## Ag1 Ba1 Tb1 Te3(130) slab (Cmcm), slab: large
r²SCAN results
ΔE_ads(H2O) with the XC functional of this run: -0.91 eV

## Br4 Mg1 Na2(201) slab (Cmmm)
r2SCAN+rVV10 results
ΔE_ads(H2O) with the XC functional of this run: -0.79 eV

## Cu2 Te3 Zr1(20-1) slab (C2/m)
r2SCAN+rVV10 results
ΔE_ads(H2O) with the XC functional of this run: -0.88 eV

## beta-magnesium molybdate(110) slab
r²SCAN results
ΔE_ads(H2O) with the XC functional of this run: -0.67 eV

## Br5 K1 Sn2(101) slab (I4/mcm)
r2SCAN+rVV10 results
ΔE_ads(H2O) with the XC functional of this run: -0.72 eV

## chalcopyrite copper aluminum ditelluride(110) slab
r2SCAN+rVV10 results
ΔE_ads(H2O) with the XC functional of this run: -1.22 eV